Computed values

| compound | system | functional | remark | E_seg relative to a substitutional site in bulk NiSi2 (negative if bound) [eV] |
|---|---|---|---|---|
| B replacing Si at the coincidence-lattice interface between Si-terminated NiSi2(111) and Ta-terminated TaN(0001) in the WC structure | solute substitution for Si at a distance of 2.6 Å from the interface plane, one solute per 0.88 nm², 7:12 surface-cell coincidence, 10.9° rotation, strain on TaN -1% and -1% | r²SCAN | not checked against measurements; an idealized interface, with no sites tried inside the TaN | 0.22 |